Computed values

Task: estimate the rev-vdW-DF2 result for atomic Cl on Si-precovered Rh(211) (23.4 Si/nm²) (in-plane cell area 1.07 nm²) (remark: the surface itself rearranges; the layer rearranges into a lower form than its reference; an adsorbed state may be short-lived; the layer has a lower arrangement that the search missed).
Answer: net Bader charge on the adsorbate -0.74 e, work function change on adsorption 0.19 eV and highest harmonic wavenumber of the adsorbate 318 cm-1

Q: What does r2SCAN+rVV10 give for SiMeCl3 adsorbed on Si(100)-(2×1), with one Cl on each dimer atom (not dissociated, surface concentration 0.85E14 cm-2)?
A: The net Bader charge on the adsorbate is 0.00 e and the vacuum level shift on adsorption is 0.23 eV.

Task: estimate the r2SCAN+rVV10 result for Si2H6 on amorphous Al2O3 with 7.2 OH/nm² (not dissociated, surface concentration 0.90E14 cm-2) (remark: one small patch, and a learned potential made the glass; the surface is metastable, as it has a lower form; some Bader basins are ill defined).
Answer: net Bader charge on the adsorbate 0.01 e

Q: What does rev-vdW-DF2 give for MoO(NH3)Cl2* on the Mo/N-terminated β-Mo2N(001) surface (remark: some starts fell apart, so it may be short-lived)?
A: The net Bader charge on the adsorbate is -0.99 e, the work function change on adsorption (one adsorbate per 1.08 nm²) is -0.58 eV and the highest harmonic wavenumber of the adsorbate is 3473 cm-1.

Q: What does r2SCAN+rVV10 give for NbCl5 adsorbed on bare Ru(0001) (coverage 0.99 per nm², intact)?
A: The net Bader charge on the adsorbate is -0.81 e and the work function change on adsorption is 0.43 eV.

Q: What does r2SCAN+rVV10 give for Ga(NMe2)3 adsorbed on fluorinated bixbyite In2O3(111), with 10.1 F per nm² (not dissociated, surface concentration 0.56E14 cm-2) (remark: the gap nearly closes, so it's sensitive to the cell and method; one of several forms of this termination; a bond of the surface opens)?
A: The net Bader charge on the adsorbate is 0.49 e and the vacuum level shift on adsorption is -0.92 eV.

Task: estimate the rev-vdW-DF2 result for Ir(CH2CHCH)(CO)3 adsorbed on the Ir(211) surface (remark: some starts fell apart, so it may be short-lived).
Answer: net Bader charge on the adsorbate -0.31 e, work function change on adsorption (one adsorbate per 1.82 nm²) -0.13 eV and highest harmonic wavenumber of the adsorbate 3126 cm-1

Q: What does rev-vdW-DF2 give for adsorbed BO on Si-terminated tetragonal MoSi2(112)?
A: The net Bader charge on the adsorbate is -1.25 e, the work function change on adsorption (one adsorbate per 1.24 nm²) is 0.12 eV and the highest harmonic wavenumber of the adsorbate is 1235 cm-1.

Q: What does r2SCAN+rVV10 give for acetic acid adsorbed on W(110), with half a layer of O in threefold hollows (2×1) (coverage 0.88 per nm², intact)?
A: The net Bader charge on the adsorbate is 0.02 e and the work function change on adsorption is -0.98 eV.

Q: What does r2SCAN+rVV10 give for Si2H6 on β-Si3N4(0001) with 6.0 F and 6.0 NH per nm² (not dissociated, surface concentration 0.67E14 cm-2) (remark: some Bader basins are ill defined)?
A: The net Bader charge on the adsorbate is 0.04 e.

Q: What does r2SCAN+rVV10 give for atomic H adsorbed on hydroxylated β-Ga2O3(010), with 5.8 terminal OH and 5.8 bridging OH per nm² (0.73 adsorbates per nm²) (remark: a self-trapped state could be lower; the gap nearly closes, so it's sensitive to the cell and method)?
A: The net Bader charge on the adsorbate is 0.63 e, the vacuum level shift on adsorption is -0.75 eV and the magnitude of the adsorbate's Hirshfeld spin moment is 0.00 μB.

Task: estimate the r2SCAN+rVV10 result for HfBr4/O-terminated TiN(111), O filling the next N layer, one in three O bearing H (not dissociated, surface concentration 1.08E14 cm-2) (remark: an idealized termination).
Answer: net Bader charge on the adsorbate 0.00 e and work function change on adsorption 2.04 eV